r²SCAN+rVV10 run on Cs3Ge2Br5Cl2 [I4/mmm] finished: formation enthalpy = -1.5 eV per atom